Simulation summary

monoclinic Ca7MgZr12O32 in Cm, NM calculation by DFT-r2SCAN → ΔEf -3.53 eV/atom
orthorhombic Sr2La2O5 in Cmcm by r2SCAN+rVV10 → ΔEf -3.37 eV/atom